According to DD-r2SCANH with spin-orbit coupling, ordered Sr₀.₅Ca₀.₅Cu₂S₂ (P3̄m1) has a calculated band gap of 2.46 eV. Measurements on Li2SiS3 (Cmc21) find a density of 1.97 g/cm³ (equilibrium orthorhombic, calculated from lattice parameters). According to r2SCAN+rVV10, Li₂SiS₃ (Cmc2₁) has a density of 1.98 g/cm³ and a cohesive energy of 4.09 eV/atom.